With DFT-r2SCAN, we obtain for CaY2O4 (Fd-3m) a static dielectric constant of 12.6.
With DFT-r2SCAN, we obtain for V3Pd4 (P6/mmm) a resistivity from phonons at 300 K (in the basal plane) of 34.89 μΩ cm, a resistivity from phonons at 300 K (along c) of 28.22 μΩ cm, an electron-phonon coupling constant λ of 0.602 and an electrons' mean free path at 300 K of 3.711 nm.